Q: What does r2SCAN ΔSCF on r2SCAN+rVV10 geometries give for an F atom (bonded to Ru of the surface; one of 2 alike) of reacted XeF2 (split into Xe (on Ru) and 2 × F (on Ru)) on Ru(0001)-(2×2) with 0.25 ML of O in hcp sites (adsorbed at an areal density of 0.99/nm²) (remark: not checked against measurements; other products may be lower)?
A: The core-level F 1s binding-energy shift (relative to F bonded to Xe in gaseous XeF2, after adding the adsorbate-free surface's work function) is -4.13 eV, the initial-state part of the F 1s shift (relative to F bonded to Xe in gaseous XeF2, after adding the adsorbate-free surface's work function) is -0.98 eV and the final-state (screening) part of the F 1s shift (relative to F bonded to Xe in gaseous XeF2, after adding the adsorbate-free surface's work function) is -3.15 eV.

Task: estimate the r2SCAN ΔSCF on r2SCAN+rVV10 geometries result for an S atom (bonded to 2 Si of the surface) of adsorbed atomic S on (OH + H)/Si(100)-(2×1) (one pair per dimer, all OH on one side of the row) (adsorbed at an areal density of 0.85/nm²) (remark: not checked against measurements; a bond of the surface opens).
Answer: core-level S 2p3/2 binding-energy shift (relative to S bonded to 2 H in gaseous H2S) -3.95 eV, initial-state part of the S 2p3/2 shift (relative to S bonded to 2 H in gaseous H2S) -0.50 eV and final-state (screening) part of the S 2p3/2 shift (relative to S bonded to 2 H in gaseous H2S) -3.45 eV

Task: estimate the r2SCAN+rVV10 result for fluorinated monoclinic HfO2(001) with 7.6 bridging F/nm², after adsorption of 3.8 HF/nm² (1.05 nm² supercell) (remark: from a provisional projection; the starting surface has a lower form).
Answer: mean ICOHP of the intact back bonds to F, O before the modification (surface Hf bonded to 1 F of the added atoms) -5.07 eV and mean ICOHP of the intact back bonds to F, O after the modification (surface Hf bonded to 1 F of the added atoms) -4.20 eV

Task: estimate the r2SCAN+rVV10 result for the reaction HF(g) → HF(surface, split or whole) on amorphous InGaZnO4 with OH (rearranged, 5.2 HF adsorbed per nm²) (1.16 nm² supercell) (remark: not checked against measurements; a rebuilt layer, which a real surface needn't reach; one patch of a glass that a learned potential made).
Answer: mean reaction energy (from zero up to this coverage) -1.35 eV and mean reaction energy (from 3.4 per nm² up to this coverage) -1.08 eV

Q: What does optB88-vdW//rev-vdW-DF2 give for adsorbed Si2H6 + adsorbed Br → adsorbed SiH3SiH2 + adsorbed HBr on Si-terminated NbSi2(10-12) (remark: not checked against measurements)?
A: The reaction energy (each species adsorbed separately) is 0.95 eV.

Task: estimate the r2SCAN-D4//ωB97X-D3(BJ) result for the gas-phase dissociative electron attachment e⁻ + ZnClBr → ZnCl + Br⁻ (remark: not checked against measurements).
Answer: thermochemical threshold energy at 0 K 0.53 eV

Q: What does optB88-vdW//r2SCAN+rVV10 give for tricarbonyl(1,3-cyclohexadiene)ruthenium adsorbed on NH2/NH3-terminated AlN(0001), with NH2 on 3/4 and NH3 on 1/4 of the topmost Al atoms (surface cell area 1.00 nm²) (remark: not checked against measurements; the polar slab has an unscreened field)?
A: The molecular adsorption energy (negative if bound) is -0.72 eV.

Q: What does r2SCAN+rVV10 give for an amorphous Si4O5N2 network (cell size: 110 atoms, number of cells: 5) (remark: a learned potential made the glass)?
A: The density is 2.50 g/cm³.

Q: What does r2SCAN+rVV10 give for a Cl atom (bonded to Ga of the surface) of reacted SiH2Cl2 (split into ClH2Si (on As) and Cl (on Ga)) on clean GaAs(110) (adsorbed at an areal density of 0.74/nm²) (remark: other products may be lower)?
A: The bond length Cl-Ga (to the surface) is 2.19 Å and the height above the adsorbate-free surface's top heavy atom is 1.6 Å.

Q: What does PBEsol give for Zr_i in alpha-quartz silica (No. 154) (ground-state configuration along the migration path) (remark: not checked against measurements)?
A: The relaxation volume (charge +2, Fermi level at the valence band top) is 10.0 Å³ and the relaxation volume (charge +2, Fermi level at the conduction band bottom) is 35.0 Å³.

Task: estimate the r2SCAN result for an O atom (bonded to 2 In and 1 Ga; 3.33 Å from the defect) at an O vacancy (charge 0; the missing O was bonded to 2 In and 2 Ga; nearest metals Ga at 1.5 Å, Ga at 1.9 Å, In at 2.4 Å, In at 2.5 Å and Zn at 3.5 Å) in amorphous In-Ga-Zn oxide (In:Ga:Zn = 4:2:3) (remark: not checked against measurements; a learned potential made the glass; it may ionize in a larger cell; with the core hole its sign may differ).
Answer: initial-state O 1s binding-energy shift (relative to its element's mean in the defect-free film) -0.29 eV and initial-state O 1s binding-energy shift (relative to the same atom without the defect) 0.15 eV

Task: estimate the B2GP-PLYP-D3(BJ)//ωB97X-D3(BJ) result for the gas-phase dissociative ionization e⁻ + AlH(iPr) → AlH⁺ + iPr + 2 e⁻ (remark: not checked against measurements).
Answer: thermochemical threshold energy at 0 K 9.63 eV